DFT results

Calculations on interstitial Si in Ti4GeSi3 [P21/m] with r²SCAN yield a Si binding energy (one added atom) of -3.60 eV, a lattice volume expansion due to a single silicon interstitial of 17.6 Å^3 and a change in total magnetization of the cell upon insertion of one Si atom of 0.00 Bohr magnetons.
With r²SCAN, we obtain for interstitial Si in Mo3C2 [R-3c] a Si binding energy (one added atom) of -2.87 eV, a lattice volume expansion due to a single silicon interstitial of 12.6 Å^3 and a change in total magnetization of the cell upon insertion of one Si atom of 0.00 Bohr magnetons.